DFT results

PBEsol predicts that CrNi2In in No. 221 has a V/N of 13 Å³/atom.